Crystal  Space group  Method  Remark  Formation energy [eV/atom]
W3Si4  I4/mmm, no. 139  AM05  doubtful: it includes the strain energy of another functional's geometry  -0.44
NaNbTe2  P-6m2, no. 187  MACE-MPA-0 (machine-learned potential)  -  -0.61
Cs2AgAuSe2  P-6m2  WC  -  -0.77
TlNiGaF6  P312  DFT (PBEsol)  -  -2.11
KNi2S2  I4/mmm, no. 139  DFT (PBEsol)  -  -0.67
Ir2RhTe8  P-1, no. 2  rMS-RPBEl  doubtful: it includes the strain energy of another functional's geometry  -0.31
In2B2As3P  Fmm2, no. 42  BEEF-vdW  doubtful: it includes the strain energy of another functional's geometry  0.20
MgCd3Se3Te  Amm2, no. 38  r2SCAN meta-GGA  -  -0.86
Ca4SrTe5  R-3m, no. 166  r2SCAN meta-GGA  -  -1.94
MgZrIrRh  P-42m, no. 111  DFT-LDA  doubtful: it includes the strain energy of another functional's geometry  -0.75
NbAg8  I4/mmm, no. 139  r2SCAN meta-GGA  -  0.24
NbCoSi  P-62m, no. 189  r2SCAN meta-GGA  doubtful: it includes the strain energy of another functional's geometry  -0.49
La2Pt3Cd3  Amm2, no. 38  MACE-MPA-0 (machine-learned potential)  -  -0.63
ZnN3  P21/c, no. 14  vdW-DF-cx  -  0.28
Sn3Si6C  Imm2, no. 44  HSE06 hybrid DFT  doubtful: it includes the strain energy of another functional's geometry  0.39
KIBr2  R-3m, no. 166  SCAN  doubtful: it includes the strain energy of another functional's geometry  -1.18
Rb2LaInTe4  P2/m, no. 10  r2SCAN meta-GGA  -  -1.23
MnCo2Tl3  P4/mmm, no. 123  SevenNet-0 (machine-learned potential)  -  0.55
SnHg2Zn3Te6  C2, no. 5  r2SCAN meta-GGA  doubtful: it includes the strain energy of another functional's geometry  -0.19
Ti2PSb  P63/mmc, no. 194  HSE06 hybrid DFT  doubtful: it includes the strain energy of another functional's geometry  -1.02
Ag5S2Cl  C2/m, no. 12  DFT (PBEsol)  -  -0.11
Nb3Cu5  P4/mmm  GAM  doubtful: it includes the strain energy of another functional's geometry  0.18
Ba5P4  Cmce  r2SCAN meta-GGA  -  -1.26
Mg2Pb5S5Se2  Cm, no. 8  r2SCAN meta-GGA  -  -0.90